{"formula": "LaRh6Si4", "sg": "P-6m2", "xc": "r2SCAN meta-GGA", "highest phonon energy [meV]": 48}
{"formula": "hexagonal MoRu7", "sg": "P-6m2", "xc": "r2SCAN meta-GGA", "highest phonon energy [meV]": 33}
{"formula": "hexagonal ScRe2", "sg": "P6_3/mmc", "xc": "r2SCAN meta-GGA", "highest phonon energy [meV]": 32}
{"formula": "tetragonal TaW3", "sg": "P4/mmm", "xc": "r2SCAN meta-GGA", "highest phonon energy [meV]": 27}
{"formula": "tetragonal YRu2Si2", "sg": "I4/mmm", "xc": "r2SCAN meta-GGA", "highest phonon energy [meV]": 50}
{"formula": "tetragonal Ta4Nb4Ru", "sg": "I4/mmm", "xc": "r2SCAN meta-GGA", "highest phonon energy [meV]": 28}
{"formula": "La3Sn7", "sg": "Cmmm", "xc": "PBEsol+SOC", "highest phonon energy [meV]": 20}
{"formula": "orthorhombic LiLaSn2", "sg": "Cmcm", "xc": "PBEsol+SOC", "highest phonon energy [meV]": 61}
{"formula": "Ca2Rh5B4", "sg": "Fmmm", "xc": "r2SCAN meta-GGA", "highest phonon energy [meV]": 90}
{"formula": "cubic CeRh3", "sg": "Pm-3m", "xc": "r2SCAN meta-GGA", "highest phonon energy [meV]": 25}
{"formula": "cubic Ca5Pd6Ge6", "sg": "Im-3m", "xc": "r2SCAN meta-GGA", "highest phonon energy [meV]": 31}
{"formula": "beta1-Cu3Al", "sg": "Fm-3m", "xc": "r2SCAN meta-GGA", "highest phonon energy [meV]": 39}
{"formula": "orthorhombic Y2Rh2CuSi3", "sg": "Amm2", "xc": "r2SCAN meta-GGA", "highest phonon energy [meV]": 53}
{"formula": "monoclinic HfSe3 (hafnium triselenide)", "sg": "P2_1/m", "case": "electron carriers", "xc": "PBEsol on HSE06 bands+SOC", "highest phonon energy [meV]": 38}
{"formula": "orthorhombic BaIrCuAl5", "sg": "Imm2", "xc": "r2SCAN meta-GGA", "highest phonon energy [meV]": 53}
{"formula": "hexagonal WNiP2", "sg": "P6_3/mmc", "xc": "r2SCAN meta-GGA", "highest phonon energy [meV]": 54}
{"formula": "tetragonal SrAuAl6", "sg": "P4/mmm", "xc": "PBEsol+SOC", "highest phonon energy [meV]": 48}
{"formula": "FeSi-type ZrSb", "xc": "r2SCAN meta-GGA", "highest phonon energy [meV]": 26}
{"formula": "trigonal Nb2CTeS", "sg": "P3m1", "xc": "PBEsol+SOC", "highest phonon energy [meV]": 77}
{"formula": "TiP-type HfP", "sg": "P63/mmc", "xc": "r2SCAN meta-GGA", "highest phonon energy [meV]": 51}
{"formula": "hexagonal LiCaSn", "sg": "P-6m2", "xc": "PBEsol+SOC", "highest phonon energy [meV]": 46}
{"formula": "m-hafnium oxide", "case": "electron carriers", "xc": "PBEsol on HSE06 bands", "highest phonon energy [meV]": 98}
{"formula": "orthorhombic Ca2MgPd2", "sg": "Immm", "xc": "r2SCAN meta-GGA", "highest phonon energy [meV]": 36}
{"formula": "cubic Mg4Ir7As6", "sg": "Im-3m", "xc": "r2SCAN meta-GGA", "highest phonon energy [meV]": 37}
{"formula": "orthorhombic ZrSn2", "sg": "Fddd", "xc": "r2SCAN meta-GGA", "highest phonon energy [meV]": 27}
{"formula": "PrPd2As2", "sg": "I4/mmm", "xc": "r2SCAN meta-GGA", "highest phonon energy [meV]": 30}
{"formula": "rhombohedral PdRhO2", "sg": "R-3m", "xc": "r2SCAN meta-GGA", "highest phonon energy [meV]": 85}
{"formula": "orthorhombic CuAl", "sg": "Pnma", "xc": "r2SCAN meta-GGA", "highest phonon energy [meV]": 44}
{"formula": "tetragonal La2O", "sg": "P4/mmm", "xc": "r2SCAN meta-GGA", "highest phonon energy [meV]": 39}
{"formula": "Sc4As3S", "sg": "Cmmm", "xc": "r2SCAN meta-GGA", "highest phonon energy [meV]": 36}
{"formula": "Pt2In3", "sg": "P-3m1", "xc": "r2SCAN meta-GGA", "highest phonon energy [meV]": 23}
{"formula": "hexagonal Sc3RhAl3Si2", "sg": "P-62m", "xc": "r2SCAN meta-GGA", "highest phonon energy [meV]": 51}